First-principles data

r²SCAN+rVV10 predicts that a surface N atom (bonded to 4 Ta, and to Zr of the adsorbate; 0.3 Å above the adsorbate-free surface's top heavy atom) beside intact adsorbed ZrCp(NMe2)3 on clean, distorted cubic TaN(100) surface (surface coverage 0.65 nm⁻²) (remark: the thin slab distorts; the surface is metastable, as it has a lower form) has a d_min(N–Ta) of 2.11 Å, a d_max(N–Ta) of 2.39 Å and a distance from surface N to the bonded Zr atom of the adsorbate of 2.11 Å.